monoclinic HfO2 (P21/c), Lu on Hf's site next to W on Hf's site, in its lowest form at each charge
functional: DD-r2SCAN
remark: not checked against measurements
relaxation volume (charge +1, Fermi level at the valence band top): -1.7 Å³
relaxation volume (charge +1, Fermi level at the conduction band bottom): -0.4 Å³
slope of the formation energy with tensile biaxial strain in the (001) plane (charge +1, Fermi level at the valence band top): 32 meV/%
slope of the formation energy with tensile strain under uniaxial stress along [100] (charge +1, Fermi level at the valence band top): 41 meV/%

reactant complex (RC) for the ligand-exchange reaction SiH2Br2 + AlH3 → SiH3Br + AlH2Br in the gas phase, spin singlet
functional: ωB97M-V//ωB97X-D3(BJ)
remark: not checked against measurements
enthalpy at 298 K relative to the separated reactants: -33.4 kJ/mol

Mo (Im-3m), free-standing 0.42 nm diameter [110] nanowire, 4 atoms per repeat, 300 K, current along the wire
functional: PBEsol + non-self-consistent spin-orbit coupling on rescaled r2SCAN geometries
remark: not checked against measurements
ballistic conductance (Fermi level shifted by -0.2 eV): 4.00 G₀
ballistic conductance (Fermi level shifted by -0.1 eV): 4.00 G₀
ballistic conductance (Fermi level shifted by +0.1 eV): 4.26 G₀
ballistic conductance (Fermi level shifted by +0.2 eV): 4.39 G₀

Si(110), with one H on each top Si atom, reaction Si-H* + AlMe3 → Si-AlMe2* + CH4 (ligand exchange on a hydrogen-ended surface), 1.25 nm² cell
functional: rev-vdW-DF2//r2SCAN+rVV10
remark: not checked against measurements
adsorption energy before reaction (negative if bound): -0.47 eV
reaction energy (from the separated reactants to the separated products): -0.67 eV
reaction energy (from the separated reactants to the adsorbed products, before desorption): -0.83 eV
desorption energy of the gaseous product: 0.15 eV

gaseous InCl3(NMe3), name: trichloro(trimethylamine)indium
functional: G0W0@ωB97X-D3(BJ)//ωB97X-D3(BJ)
remark: not checked against measurements
binding energy of occupied level 2 (counted from the highest, with levels of like energy grouped): 11.2 eV
binding energy of occupied level 3 (counted from the highest, with levels of like energy grouped): 11.3 eV
binding energy of occupied level 4 (counted from the highest, with levels of like energy grouped): 12.0 eV
binding energy of occupied level 5 (counted from the highest, with levels of like energy grouped): 12.3 eV
binding energy of occupied level 6 (counted from the highest, with levels of like energy grouped): 14.4 eV
binding energy of occupied level 7 (counted from the highest, with levels of like energy grouped): 14.5 eV

amorphous In-Ga-Zn oxide (In:Ga:Zn = 2:1:3), O atom (of a hydroxyl; neighbours Zn at 2.10 Å (which has 4 O), In at 2.24 Å (6 O), In at 2.30 Å (6 O); H at 0.984 Å; 0.98 Å from the defect) at interstitial H (charge +1; as a hydroxyl; nearest metals Zn at 2.4 Å, Zn at 2.4 Å, In at 2.5 Å, In at 2.6 Å and In at 2.7 Å), 1 eV broadening, energy scale calibrated to ZnO's measured peak
functional: r2SCAN with a full core hole
remark: not checked against measurements; a learned potential made the glass
peak cross-section of the O K-edge absorption (1st of 2 peaks): 1.15 Mb
peak cross-section of the O K-edge absorption (2nd of 2 peaks): 1.13 Mb

O2* on CH3-precovered Ru(0001), 5.9 CH3 nm⁻², slab area 1.02 × 10⁻¹⁴ cm² per cell
functional: r2SCAN+rVV10//rev-vdW-DF2
remark: the same calculation in rev-vdW-DF2 missed its lab check on clean surfaces; an adsorbed state may be short-lived
adsorption energy (negative if bound): -2.19 eV

amorphous In-Ga-Zn oxide (In:Ga:Zn = 3:2:1), O atom (bonded to 3 In and 1 Zn; 2.56 Å from the defect) at an O vacancy holding one H (charge +1; as H on metal; the missing O was bonded to 1 In, 1 Ga and 2 Zn; nearest metals Ga at 1.9 Å, Zn at 2.3 Å, In at 2.5 Å, Zn at 2.6 Å and Ga at 3.2 Å)
functional: r²SCAN
remark: not checked against measurements; a learned potential made the glass; includes a lasting rearrangement of the glass; without the cell's charged background, about 0.2 eV higher per unit of positive charge; with the core hole its sign may differ
initial-state O 1s binding-energy shift (relative to its element's mean in the defect-free film): 0.32 eV
initial-state O 1s binding-energy shift (relative to the same atom without the defect): 0.39 eV

H interstitial in amorphous In-Ti-O (In:Ti = 5:1), site average
functional: HSE06 (relaxed in HSE06)
remark: a learned potential made the glass; not checked against measurements
lowest single-hop barrier (charge +1, the proton moves to another O): 0.78 eV

amorphous In-Zn-O with In:Zn = 1:5, O atom (bonded to 4 Zn; 2.82 Å from the defect) at interstitial H (charge -1; as H on metal; nearest metals Zn at 1.7 Å, Zn at 1.7 Å, Zn at 2.6 Å, In at 2.6 Å and In at 3.3 Å)
functional: r²SCAN
remark: not checked against measurements; a learned potential made the glass; usually not the lowest form at this charge; without the cell's charged background, about 0.2 eV higher per unit of positive charge; with the core hole its sign may differ
initial-state O 1s binding-energy shift (relative to its element's mean in the defect-free film): -0.37 eV
initial-state O 1s binding-energy shift (relative to the same atom without the defect): -0.18 eV

amorphous In-Zn oxide (In:Zn = 1:2), O atom (bonded to 4 Zn at 1.95 to 2.06 Å), defect-free, quenched sample 5
functional: LAK on r2SCAN geometries
remark: such values missed their lab check; a learned potential made the glass
quadrupole coupling C_Q of ¹⁷O: -2.00 MHz

wurtzite GaN (P63mc, #186), As-Cd pair (As_N–Cd_Ga), q = 0, S = 1/2, approximate Cs symmetry
functional: HSE
net spin on all the As atoms: 0.49 electrons
net spin on all the Cd atoms: 0.10 electrons
net spin on all the Ga atoms: 0.04 electrons
net spin on all the N atoms: 0.37 electrons

amorphous oxide with a metal composition of In:Ga:Zn = 1:3:6, Ga atom (neighbours O at 1.86, 1.86, 1.87 and 1.90 Å; nearest metal Zn at 2.76 Å; 1.98 Å from the defect) at an O vacancy (charge +2; the missing O was bonded to 2 Ga and 1 Zn; nearest metals Ga at 2.0 Å, Zn at 2.5 Å, Zn at 3.1 Å, Ga at 3.2 Å and Zn at 3.4 Å)
functional: r2SCAN ΔSCF
remark: not checked against measurements; a learned potential made the glass; includes a lasting rearrangement of the glass; without the cell's charged background, about 0.2 eV higher per unit of positive charge
core-level Ga 2p binding-energy shift (relative to its element's mean in the defect-free film): 0.59 eV

a shorted capacitor of polar (Pca21) Hf0.5Zr0.5O2 (001) between RuAl(110) electrodes, 8 cation planes thick, ordered alloy, CsCl-type RuAl strained to fit the film, abrupt single-domain model, polarization counted from cubic fluorite, with 1/2 O added for each outermost cation at its top interface
functional: RPBE on r2SCAN+rVV10 geometries
remark: not checked against measurements; such voltages were far off in lab checks, mostly with the wrong sign
built-in voltage (top electron barrier minus bottom, at zero displacement field): 0.01 V

Ge–Si bond cleavage in GeH(SiH3)(OH)-SiH3 (a cluster model of SiGe) by aqueous F⁻ in the presence of NH4⁺, reactants plus 3 explicit H2O, preformed etchant complex conc. 1 M, direct non-adduct route
functional: ωB97M-V/C-PCM//B3LYP-D4
remark: this method missed its lab check; no saddle was found, so a constrained structure stands in for it
Gibbs energy of the first transition state relative to the separated reactants (Ge-F forms and Ge-Si breaks, 25 °C): 131.3 kJ/mol

α-Al2O3 (R-3c), Ga on Al's site next to Mg on Al's site, charge +1, spin 1, about C1 symmetry, nucleus: O with 3 Al at 1.83 to 1.92 Å and 1 Mg at 1.96 Å, 4.24 Å from the atom with the most spin
functional: PBEsol on HSE06 geometries
isotropic ¹⁷O hyperfine coupling a: -3.42 MHz
axial ¹⁷O hyperfine coupling b (A∥ = a + 2b): -8.56 MHz
net spin on the atom (in its Voronoi cell): 0.105 electrons

BP (space group F-43m) doped with O to 2.7×10²¹ cm⁻³ (6.25% substitution of P), neutral impurities periodically arranged on sites of 3m symmetry, undoped crystal's r2SCAN cell dimensions, no spin-orbit interaction
functional: LAK on r2SCAN geometries
remark: not checked against measurements
magnetic moment per dopant: 1 μB
magnetic moment on O: 0.04 μB
magnetic moment on O's neighbors: 0.34 μB

decomposition Ti(CH3)Cl2* → TiCl2* + CH3* on Si/Ti-terminated C54-structured TiSi2(131) (axes a < b < c)
functional: RPBE//rev-vdW-DF2
activation barrier from the adsorbed reactant: 0.45 eV

IrSi (Pnma, #62), vacancy-mediated migration of Pt, at an Ir lattice site with a paired Ir vacancy, cell axes ordered b < a < c
functional: RPBE on r2SCAN geometries
remark: not checked against measurements
solute-vacancy binding energy (positive if they attract): 0.01 eV

cubic In2O3, Ga-Ti pair (Ga_In–Ti_In), charge +1, on the In site with 6 O at 2.13 to 2.23 Å, atom: Ti with 6 O at 1.86 to 2.17 Å, part of the defect
functional: r²SCAN
Bader charge of Ti (ground state): 2.31 e

Cu (Fm-3m, #225), substitutional-interstitial Ni-C pair (Ni on the Cu site), cell with 108 lattice sites, defect–defect distance 4.03 Å, 1 bridging host atom, C 6-fold coordinated to Cu
functional: r²SCAN
magnetic moment of Ni: 0.00 μB
magnetic moment of C: 0.00 μB

amorphous In-Zn-O with In:Zn = 1:1, In atom (with a share of the trapped electrons; neighbours O at 2.18, 2.23, 2.25 and 2.60 Å; nearest metal In at 3.07 Å; 1.58 Å from the defect) at an O vacancy with one H 2.2 Å away (charge -1; as H on metal; the missing O was bonded to 2 In and 1 Zn; the metals nearest to the vacant site are In at 1.6 Å, In at 1.8 Å, Zn at 2.3 Å, In at 3.2 Å and In at 3.3 Å)
functional: LAK on r2SCAN geometries
remark: such values missed their lab check, which had only other elements; a learned potential made the glass; the structure isn't a minimum in HSE06; it may ionize in a larger cell; metals trap two of the electrons, and in HSE06 such forms are almost never as stable as charge +1
quadrupole coupling C_Q of ¹¹⁵In: -271 MHz
field-gradient asymmetry η: 0.54

α-cristobalite SiO2(101) surface with 4.9 single silanol groups per nm², band of the torsion of OH bonded to Si (mixed with the C-O stretch of O bonded to Al and C; the lower in wavenumber of 2 such; one mode per cell) at the reacting site after the step O-SiMe3* + AlMe2(OiPr) → O-AlMe(OiPr)* + SiMe4 (earlier: SiMe3(NMe2) binds at O-H and loses NMe2 as HNMe2), computational cell 1.6 nm² in area
functional: rev-vdW-DF2
remark: not checked against measurements; the product may have lower forms
infrared intensity (per cell, field normal to the surface): 1.1 km/mol

HfZrO4 (Pc), N on O's site, on the O site with 2 Hf + 2 Zr neighbours at a mean 2.19 Å, net spin 0 μB at charge +7 and 1 μB at charge +6, in a metastable form at charge +6
functional: DD-r2SCAN
remark: it has rearranged away from the named sites; one charge is never the lowest (negative U); an unsure charge correction; a lower structure may be missing; the host also self-traps holes; such barriers missed their lab check, and real ones can be far lower
classical capture barrier from the configuration-coordinate curves (hole capture at charge +6): 1.89 eV
Marcus capture barrier (hole capture at charge +6): 1.93 eV